DFT results

Compound; Space group; Functional; Result; measured
calcium tin sulfide (CaSn₂S₄); Ama2, #40; r²SCAN+rVV10 shifted to the HSE06 gap; "refractive index for 589 nm light polarised parallel to the a-axis 3.29; nb(589 nm) 3.07; refractive index at 589 nm for light polarized along c 3.43"; -
SeF; P1; r²SCAN+rVV10 shifted to the HSE06 gap; "refractive index n for 589 nm light polarised at 27° to the c axis 2.11; 589 nm refractive index along an indicatrix axis inclined at 26° to b 2.22; refractive index at 589 nm for light polarized at 7° to a 2.95"; -
manganese gallium tantalum oxide (MnGaTaO₆); P4₂nm, #102; r²SCAN+U shifted to the HSE06 gap; "ordinary-ray index of refraction at a wavelength of 589 nm 2.40; refractive index at 589 nm for light polarized along c 2.53"; -
C₁₇H₁₄N₄OS; P-1, #2; r²SCAN+rVV10 shifted to the HSE06 gap; "refractive index at 589 nm for light polarized at 32° to a 1.69; refractive index n for 589 nm light polarised at 48° to the c axis 1.96; refractive index n for 589 nm light polarised at 42° to the c axis 2.26"; -
RbTmS2; R-3m; r²SCAN+rVV10 shifted to the HSE06 gap; "ordinary-ray index of refraction at a wavelength of 589 nm 2.26; refractive index at 589 nm for light polarized along c 2.17"; -
Cs2ThI5Cl; I4mm; r²SCAN+rVV10 shifted to the HSE06 gap; "ordinary-ray index of refraction at a wavelength of 589 nm 2.03; refractive index at 589 nm for light polarized along c 1.99"; -
BiSbS₃; Pnma, #62; r²SCAN+rVV10 shifted to the HSE06 gap; "refractive index for 589 nm light polarised parallel to the a-axis 3.84; nb(589 nm) 4.32; refractive index at 589 nm for light polarized along c 4.40"; -
β-tin monoselenide; -; r²SCAN+rVV10 shifted to the HSE06 gap; "refractive index for 589 nm light polarised parallel to the a-axis 6.79; nb(589 nm) 4.32; refractive index at 589 nm for light polarized along c 6.18"; SnSe (orthorhombic distorted rock salt, Pnma): refractive index = 3.9 (300 K)
bismuth thiophosphate (BiPS₄); P2₁/c, #14; r²SCAN shifted to the HSE06 gap + spin-orbit coupling; "refractive index at 589 nm nearly normal to the bc plane 2.91; nb(589 nm) 3.20; refractive index n for 589 nm light polarised at 8° to the c axis 3.33"; -
C₅H₁₁N₃S; P2₁/c, #14; r²SCAN+rVV10 shifted to the HSE06 gap; "refractive index at 589 nm nearly normal to the bc plane 1.59; refractive index n for 589 nm light polarised at 3° to the c axis 1.84; nb(589 nm) 1.99"; -
rubidium calcium cadmium oxide (Rb₂CaCd₂O₄); C2/m, #12; r²SCAN shifted to the HSE06 gap; "refractive index at 589 nm for light polarized at 19° to a 1.87; nb(589 nm) 1.88; refractive index n for 589 nm light polarised at 59° to the c axis 2.11"; -
potassium vanadium chloride (K₂VCl₄); I4/mmm, #139; r²SCAN+U+rVV10 shifted to the HSE06 gap; "ordinary-ray index of refraction at a wavelength of 589 nm 1.69; refractive index at 589 nm for light polarized along c 1.68"; -
C₇H₅ClN₂O₂; P-1, #2; r²SCAN+rVV10 shifted to the HSE06 gap; "589 nm refractive index along an indicatrix axis inclined at 36° to b 1.50; refractive index at 589 nm for light polarized at 51° to a 1.97; refractive index n for 589 nm light polarised at 27° to the c axis 2.20"; -
NaAgCaF4; Imma; r²SCAN shifted to the HSE06 gap; "refractive index for 589 nm light polarised parallel to the a-axis 1.47; nb(589 nm) 1.47; refractive index at 589 nm for light polarized along c 1.48"; -
lithium lead scandium oxide (LiPbScO₄); Imma, #74; r²SCAN shifted to the HSE06 gap; "refractive index for 589 nm light polarised parallel to the a-axis 2.10; nb(589 nm) 2.11; refractive index at 589 nm for light polarized along c 2.13"; -
barium strontium iodide (Ba₂SrI₆); P-62m, #189; r²SCAN+rVV10 shifted to the HSE06 gap; "ordinary-ray index of refraction at a wavelength of 589 nm 2.15; refractive index at 589 nm for light polarized along c 2.11"; -
sodium bismuth copper fluoride (Na₂BiCuF₈); P-1, #2; r²SCAN shifted to the HSE06 gap; "589 nm refractive index along an indicatrix axis inclined at 31° to b 1.49; refractive index at 589 nm for light polarized at 37° to a 1.56; refractive index n for 589 nm light polarised at 45° to the c axis 1.71"; -
GaSi₂HS; R3m, #160; r²SCAN+rVV10 shifted to the HSE06 gap; "ordinary-ray index of refraction at a wavelength of 589 nm 2.88; refractive index at 589 nm for light polarized along c 2.58"; -
Na₃BiSiO₄(CO₃); P2₁/m, #11; r²SCAN shifted to the HSE06 gap + spin-orbit coupling; "refractive index at 589 nm for light polarized at 21° to a 1.81; nb(589 nm) 1.82; refractive index n for 589 nm light polarised at 20° to the c axis 1.85"; -
C₁₀H₁₆Cl₄N₆Pd; P-1, #2; r²SCAN+rVV10 shifted to the HSE06 gap; "refractive index n for 589 nm light polarised at 29° to the c axis 1.74; refractive index at 589 nm for light polarized at 36° to a 1.91; 589 nm refractive index along an indicatrix axis inclined at 48° to b 2.12"; -
H₃O₂; C2/c, #15; r²SCAN+rVV10 shifted to the HSE06 gap; "nb(589 nm) 1.43; refractive index at 589 nm nearly normal to the bc plane 1.44; refractive index n for 589 nm light polarised at 6° to the c axis 1.51"; -
Sr3InP3; Cmce; r²SCAN+rVV10 shifted to the HSE06 gap; "refractive index for 589 nm light polarised parallel to the a-axis 3.30; nb(589 nm) 3.13; refractive index at 589 nm for light polarized along c 3.10"; -
C10H13BrO4S; P-1; r²SCAN+rVV10 shifted to the HSE06 gap; "589 nm refractive index along an indicatrix axis inclined at 43° to b 1.67; refractive index at 589 nm for light polarized at 30° to a 1.73; refractive index n for 589 nm light polarised at 37° to the c axis 1.78"; -
RaSr₂Mn₂Si₄O₁₄; C2, #5; r²SCAN+U shifted to the HSE06 gap; "refractive index at 589 nm nearly normal to the bc plane 1.76; nb(589 nm) 1.77; refractive index n for 589 nm light polarised at 5° to the c axis 1.84"; -